Computed values

C (Fd-3m), H on C's site, charge +1, H relaxed off the site, no free-carrier scattering, 1e20 defects/cm³ by PBEsol (partly with r2SCAN force constants) + T-matrix and Boltzmann transport (remark: the same calculation in r2SCAN missed its lab check on dopants that give free carriers; from a small supercell, whose images affect the defect strongly) -> average inverse relaxation time for phonon-defect scattering at 4 THz (mass term only) 0.036 ns⁻¹, average inverse relaxation time for phonon-defect scattering at 6 THz (mass term only) 0.18 ns⁻¹, average inverse relaxation time for phonon-defect scattering at 8 THz (mass term only) 0.54 ns⁻¹, average inverse relaxation time for phonon-defect scattering at 12 THz (mass term only) 2.6 ns⁻¹, average inverse relaxation time for phonon-defect scattering at 16 THz (mass term only) 9.2 ns⁻¹, average inverse relaxation time for phonon-defect scattering at 24 THz (mass term only) 39 ns⁻¹
4H-SiC (P63mc), Pt on C's site, 4H polytype, quasi-cubic (k) C site, charge +2, no free-carrier scattering, 1e20 defects/cm³ by PBEsol (partly with r2SCAN force constants) + T-matrix and Boltzmann transport (remark: the same calculation in r2SCAN missed its lab check on dopants that give free carriers; from a small supercell, whose images affect the defect strongly) -> average inverse relaxation time for phonon-defect scattering at 2 THz (mass term only) 6.2 ns⁻¹, average inverse relaxation time for phonon-defect scattering at 3 THz (mass term only) 99 ns⁻¹, average inverse relaxation time for phonon-defect scattering at 4 THz (mass term only) 820 ns⁻¹, average inverse relaxation time for phonon-defect scattering at 6 THz (mass term only) 110 ns⁻¹, average inverse relaxation time for phonon-defect scattering at 8 THz (mass term only) 59 ns⁻¹, average inverse relaxation time for phonon-defect scattering at 12 THz (mass term only) 87 ns⁻¹
beta-gallium(III) oxide (No. 12), iron on the gallium site (Fe_{Ga}), octahedral Ga site, charge +2, 3 unpaired electrons, no free-carrier scattering, 1e20 defects/cm³ by r2SCAN + T-matrix and Boltzmann transport (remark: this method missed its lab check on dopants that give free carriers; leaves out scattering by the defect's spin or reorientation; the change in the bonds probably reaches beyond the atoms calculated; the longest shear waves are probably too slow) -> average inverse relaxation time for phonon-defect scattering at 1 THz (mass term only) 0.0031 ns⁻¹
zinc-blende gallium phosphide (No. 216), carbon on the gallium site (C_{Ga}), charge -1, C relaxed off the site, no free-carrier scattering, 1e20 defects/cm³ by HSE06 (partly with r2SCAN force constants) + T-matrix and Boltzmann transport (remark: the same calculation in r2SCAN missed its lab check on dopants that give free carriers; from a small supercell, whose images affect the defect strongly) -> average inverse relaxation time for phonon-defect scattering at 0.5 THz (mass term only) 0.0059 ns⁻¹, average inverse relaxation time for phonon-defect scattering at 1 THz (mass term only) 0.097 ns⁻¹, average inverse relaxation time for phonon-defect scattering at 1.5 THz (mass term only) 0.52 ns⁻¹, average inverse relaxation time for phonon-defect scattering at 2 THz (mass term only) 1.8 ns⁻¹, average inverse relaxation time for phonon-defect scattering at 3 THz (mass term only) 14 ns⁻¹
zinc-blende gallium arsenide (No. 216), tantalum on the gallium site (Ta_{Ga}), neutral, 2 unpaired electrons, 1e20 defects/cm³ by PBEsol (partly with r2SCAN force constants) + T-matrix and Boltzmann transport (remark: the same calculation in r2SCAN missed its lab check; leaves out scattering by the defect's spin or reorientation; from a small supercell, whose images affect the defect strongly) -> average inverse relaxation time for phonon-defect scattering at 0.5 THz (mass term only) 0.038 ns⁻¹, average inverse relaxation time for phonon-defect scattering at 1 THz (mass term only) 1.2 ns⁻¹, average inverse relaxation time for phonon-defect scattering at 1.5 THz (mass term only) 34 ns⁻¹, average inverse relaxation time for phonon-defect scattering at 2 THz (mass term only) 39 ns⁻¹, average inverse relaxation time for phonon-defect scattering at 3 THz (mass term only) 21 ns⁻¹, average inverse relaxation time for phonon-defect scattering at 4 THz (mass term only) 12 ns⁻¹
indium gallium zinc oxide (ZnInGaO4) (No. 160), calcium on the indium site (Ca_{In}), ordered model, charge -1, no free-carrier scattering, 1e20 defects/cm³ by PBEsol (partly with r2SCAN force constants) + T-matrix and Boltzmann transport (remark: the same calculation in r2SCAN missed its lab check on dopants that give free carriers; the real, disordered material conducts heat much less well) -> average inverse relaxation time for phonon-defect scattering at 0.5 THz (mass term only) 0.0069 ns⁻¹, average inverse relaxation time for phonon-defect scattering at 1 THz (mass term only) 0.10 ns⁻¹, average inverse relaxation time for phonon-defect scattering at 1.5 THz (mass term only) 0.54 ns⁻¹, average inverse relaxation time for phonon-defect scattering at 2 THz (mass term only) 1.2 ns⁻¹, average inverse relaxation time for phonon-defect scattering at 3 THz (mass term only) 10 ns⁻¹, average inverse relaxation time for phonon-defect scattering at 4 THz (mass term only) 22 ns⁻¹
corundum (aluminum oxide), magnesium on the aluminum site (Mg_{Al}), charge -1, no free-carrier scattering, 1e20 defects/cm³ by HSE06 (partly with r2SCAN force constants) + T-matrix and Boltzmann transport (remark: the same calculation in r2SCAN missed its lab check on dopants that give free carriers) -> average inverse relaxation time for phonon-defect scattering at 2 THz (mass term only) 0.00072 ns⁻¹, average inverse relaxation time for phonon-defect scattering at 3 THz (mass term only) 0.0039 ns⁻¹, average inverse relaxation time for phonon-defect scattering at 4 THz (mass term only) 0.014 ns⁻¹, average inverse relaxation time for phonon-defect scattering at 6 THz (mass term only) 0.10 ns⁻¹, average inverse relaxation time for phonon-defect scattering at 8 THz (mass term only) 0.62 ns⁻¹, average inverse relaxation time for phonon-defect scattering at 12 THz (mass term only) 1.1 ns⁻¹
rutile tin dioxide (No. 136), aluminum on the tin site (Al_{Sn}), charge -1, no free-carrier scattering, 1e20 defects/cm³ by PBEsol (partly with r2SCAN force constants) + T-matrix and Boltzmann transport (remark: the same calculation in r2SCAN missed its lab check on dopants that give free carriers) -> average inverse relaxation time for phonon-defect scattering at 1.5 THz (mass term only) 0.50 ns⁻¹, average inverse relaxation time for phonon-defect scattering at 2 THz (mass term only) 1.7 ns⁻¹, average inverse relaxation time for phonon-defect scattering at 3 THz (mass term only) 10 ns⁻¹, average inverse relaxation time for phonon-defect scattering at 4 THz (mass term only) 35 ns⁻¹, average inverse relaxation time for phonon-defect scattering at 6 THz (mass term only) 48 ns⁻¹, average inverse relaxation time for phonon-defect scattering at 8 THz (mass term only) 63 ns⁻¹